crystal & space group & method & result \\
\hline
2H-SnS2 & - & r2SCAN meta-GGA & average volume per atom 25 A^3/atom \\
K3SmAs2S8 & C2/c & revPBE & ΔE_f -0.9 eV per atom \\